Simulation summary

Task: estimate the DFT-PBEsol result for ZrHfPbBaO6 (space group Cm, No. 8).
Answer: directionally averaged hole effective mass (harmonic mean) 1.156 m0, largest normal-mode wavenumber at the simulation cell's Brillouin-zone center 797.1 cm-1 and mixing energy relative to BaPbHf2O6 and BaPbZr2O6 in the Imm2 structure -0.034 meV atom⁻¹

Task: estimate the DFT (LDA) result for ZrSiC2 (space group P63mc, No. 186).
Answer: directionally averaged hole effective mass (harmonic mean) 0.184 m0

Q: What does DFT (LDA) give for HgCdMg2Te4 (space group Pm, No. 6)?
A: The directionally averaged hole effective mass (harmonic mean) is 0.290 m0.

Task: estimate the r²SCAN+rVV10 result for Mo2WSTe4Se (space group Cm, No. 8).
Answer: directionally averaged hole effective mass (harmonic mean) 1.276 m0, largest normal-mode wavenumber at the simulation cell's Brillouin-zone center 372.2 cm-1 and mixing energy relative to WMo2SSe5 and WMo2STe5 in the Cm structure 7.647 meV atom⁻¹

Q: What does DFT-r2SCAN give for CaGa2O4 (space group Fd-3m)?
A: The directionally averaged hole effective mass (harmonic mean) is 3.493 m0.

Q: What does DFT-r2SCAN give for LaCdRbF6 (space group P312, No. 149) (remark: doubtful)?
A: The directionally averaged hole effective mass (harmonic mean) is 6.550 m0.

Task: estimate the DFT-r2SCAN result for Ca3BAsO3 (space group P63/mmc).
Answer: directionally averaged hole effective mass (harmonic mean) 0.830 m0

Q: What does DFT-PBEsol give for aluminium orthovanadate (space group F-43m, No. 216) (remark: doubtful)?
A: The directionally averaged hole effective mass (harmonic mean) is 1.795 m0.